Simulation summary

Sc3Bi2Se (Fddd) by r2SCAN meta-GGA => product of λ and the phonons' mean square energy in r2SCAN 95 meV², logarithmic mean energy of the phonons that couple in r2SCAN 16.0 meV